[r2SCAN+U+rVV10] CrI4K2 (I4/mmm, tetragonal): interband part of Im ε(ω) at a photon energy of 3 eV = 0.36, interband part of Im ε(ω) at a photon energy of 5 eV = 3.5
[DFT-r2SCAN] AuRuV (P4/nmm, tetragonal): interband part of Im ε(ω) at a photon energy of 0.5 eV = 83, interband part of Im ε(ω) at a photon energy of 0.75 eV = 82, interband part of Im ε(ω) at a photon energy of 1 eV = 61, interband part of Im ε(ω) at a photon energy of 1.25 eV = 45, interband part of Im ε(ω) at a photon energy of 1.5 eV = 35, interband part of Im ε(ω) at a photon energy of 2 eV = 39
[DFT-r2SCAN] HgSr (Pm-3m, cubic): interband part of Im ε(ω) at a photon energy of 0.5 eV = 50, interband part of Im ε(ω) at a photon energy of 0.75 eV = 49, interband part of Im ε(ω) at a photon energy of 1 eV = 19, interband part of Im ε(ω) at a photon energy of 1.25 eV = 12, interband part of Im ε(ω) at a photon energy of 1.5 eV = 13, interband part of Im ε(ω) at a photon energy of 2 eV = 6.9
[DFT-r2SCAN] GaHf5S8 (C2/m): interband part of Im ε(ω) at a photon energy of 3 eV = 5.1, interband part of Im ε(ω) at a photon energy of 5 eV = 5.9